MnFeP2 (Pmn21), (010) surface, 15.5 Å film
functional: r2SCAN meta-GGA
DOS near EF (about ±0.2 eV): 0.547 states/eV per atom
spin polarization near EF: -53.66 %
largest atomic spin magnetic moment: 2.762 μ_B

MnP-type CrP (Pnma), (001) surface, 11.9 Å film
functional: DFT (PBE)
remark: doubtful
DOS near EF (about ±0.2 eV): 1.087 states/eV per atom

VMn (Pm-3m), (110) surface, 10.2 Å thick
functional: DFT (PBEsol)
remark: doubtful
DOS near EF (about ±0.2 eV): 0.937 states/eV per atom

B1 yttrium arsenide, (001) surface, 8.7 Å thick
functional: DFT (PBEsol)
DOS near EF (about ±0.2 eV): 0.093 states/eV per atom

cobalt aluminide (R-3m), (10-10) surface, 4.6 Å thick
functional: DFT (PBEsol)
DOS near EF (about ±0.2 eV): 0.750 states/eV per atom
spin polarization near EF: -21.04 %
largest atomic spin magnetic moment: 1.339 μ_B

ordered NiGe0.5Si0.5 (P2_1)
functional: DFT (PBE)
DOS near EF (about ±0.2 eV): 0.357 states/eV per atom

NiSi (Pmmn), (010) surface, 4.9 Å film
functional: r2SCAN+rVV10
DOS near EF (about ±0.2 eV): 0.514 states/eV per atom

HfTiSe2Te2 (P2/m), sheet, 2 layers
functional: PBE+D3(BJ)
DOS near EF (about ±0.2 eV): 0.282 states/eV per atom